Calculated properties

With LAK on r2SCAN geometries, we obtain for an O atom (bonded to 4 In; 3.21 Å from the defect) at interstitial H (charge +1; as a hydroxyl; nearest metals Zn at 2.5 Å, Zn at 2.5 Å, Zn at 2.5 Å, In at 2.6 Å and In at 2.7 Å) in amorphous In-Ga-Zn oxide (In:Ga:Zn = 2:1:2) (remark: such values missed their lab check; a learned potential made the glass; the structure isn't a minimum in HSE06) a ¹⁷O QCC (C_Q) of -2.53 MHz. Calculations on an O atom (bonded to 1 In and 2 Ga; 2.87 Å from the defect) at an O vacancy holding one H (charge +1; as H on metal; the missing O was bonded to 1 In, 1 Ga and 1 Zn; nearest metals In at 1.7 Å, Ga at 2.1 Å, Zn at 2.2 Å, Zn at 2.8 Å and Ga at 3.0 Å) in amorphous InGaZnO₄ cooled from the melt at 3 K/ps with r2SCAN meta-GGA (remark: such values missed their lab check; a learned potential made the glass) yield a ¹⁷O QCC (C_Q) of 3.69 MHz and a η (EFG) of 0.41. Calculations on an O atom (bonded to 1 In and 3 Zn; 3.00 Å from the defect) at interstitial H (charge +1; as a hydroxyl; nearest metals Zn at 2.2 Å, Zn at 2.6 Å, In at 2.6 Å, In at 2.7 Å and In at 2.8 Å) in amorphous In-Ga-Zn oxide (In:Ga:Zn = 4:2:3) with LAK on r2SCAN geometries (remark: such values missed their lab check; a learned potential made the glass) yield a ¹⁷O QCC (C_Q) of 2.19 MHz. Calculations on an O atom (bonded to 3 In and 1 Ga; 2.69 Å from the defect) at an O vacancy (charge +2; the missing O was bonded to 1 In and 2 Ga; nearest metals Ga at 2.3 Å, Ga at 2.4 Å, In at 2.4 Å, Ga at 3.1 Å and Ga at 3.1 Å) in amorphous In-Ga oxide (In:Ga = 2:1) with r2SCAN meta-GGA (remark: such values missed their lab check; a learned potential made the glass; the structure isn't a minimum in HSE06; includes a lasting rearrangement of the glass; the sign means little, as η is near 1) yield a ¹⁷O QCC (C_Q) of -3.10 MHz and a η (EFG) of 0.99. Calculations on an O atom (bonded to 1 In, 1 Ga and 2 Zn at 1.94 to 2.18 Å) in a-InGaZnO (In:Ga:Zn = 1:1:2) (no defects, quench #3) with r2SCAN with semicore states (remark: such values missed their lab check; a learned potential made the glass) yield a ¹⁷O QCC (C_Q) of 0.95 MHz. Calculations on an O atom (bonded to 2 In and 2 Zn; 3.15 Å from the defect) at interstitial H (charge -1; as H on metal; nearest metals Zn at 1.7 Å, Zn at 1.7 Å, In at 3.0 Å, In at 3.2 Å and Ga at 3.3 Å) in a-InGaZnO (In:Ga:Zn = 3:1:2) with HSE06 on r2SCAN geometries (remark: such values missed their lab check; a learned potential made the glass; the structure isn't a minimum in HSE06; usually not the lowest form at this charge; includes a lasting rearrangement of the glass) yield a ¹⁷O QCC (C_Q) of -2.23 MHz. With r2SCAN meta-GGA, we obtain for an O atom (bonded to 2 Ga and 2 Zn at 1.84 to 2.42 Å) in gallium zinc oxide (amorphous, 1 Ga per 2 Zn) (no defects, quench #1) (remark: such values missed their lab check; a learned potential made the glass) a ¹⁷O QCC (C_Q) of 4.61 MHz and a η (EFG) of 0.50. Calculations on an O atom (bonded to 1 Ga and 3 Zn; 3.56 Å from the defect) at interstitial H (charge +1; as a hydroxyl; nearest metals Ga at 2.5 Å, Zn at 2.5 Å, Zn at 2.5 Å, Zn at 2.6 Å and Zn at 2.9 Å) in amorphous In-Ga-Zn oxide (In:Ga:Zn = 1:1:4) with HSE06 on r2SCAN geometries (remark: such values missed their lab check; a learned potential made the glass) yield a ¹⁷O QCC (C_Q) of -3.34 MHz.